Sc4Pd3Cu (P4/mmm, no. 123) by r2SCAN => formation energy -0.75 eV per atom